Simulation summary

| compound | system | method | remark | energy of the transition state relative to the gas-phase reactant [eV] |
|---|---|---|---|---|
| the reaction CH4* → CH3* + H* on Mo(321) precovered with 5.4 C per nm² | 1.11 nm² cell | r2SCAN+rVV10//rev-vdW-DF2 | the same calculation in rev-vdW-DF2 missed its lab check on clean surfaces' barriers; the layer has a lower arrangement that the search missed; the surface itself rearranges; counts from the reactant's rearranged layer; any barrier to entering the layer is left out | -0.14 |
| detachment of acac from SiH3 in SiH3OC(CH3)(CHC(CH3)(O))* on Ru(10-15), with both fragments remaining adsorbed | acac: acetylacetonate | rev-vdW-DF2 | this method missed its lab check; it probably has a faster way to split; only an estimate, as no saddle converged; a reactant or product has no intact minimum | -2.06 |